Simulation summary

Ti(N(CH3)2)Cl2 adsorbed on Si/Ti-terminated C54-TiSi2(131) (axes a < b < c) | rev-vdW-DF2 | minimum adsorbate–surface Ti–Si distance 2.57 Å | shortest Ti_ads–Ti_surf distance 3.01 Å | minimum adsorbate–surface N–Ti distance 2.09 Å | minimum adsorbate–surface C–Ti distance 2.57 Å | minimum adsorbate–surface Cl–Ti distance 2.38 Å | d(Ti–N) in the adsorbate 2.06 Å